Formula	Space group	System	Theory	Remark	Result
trigonal ordered MoSe0.5Te1.5	P3m1	-	rVV10	-	a 3.537 Å; cell length c 13.95 Å
ZrO2	P42/nmc	neutral Li interstitial, 24-atom cell	LDA	doubtful: the moment doesn't fit the electron count, so bands are partly filled on this k-mesh	net μ_spin per cell 0.543 μB; maximum spin magnetic moment on a single atom 0.035 μB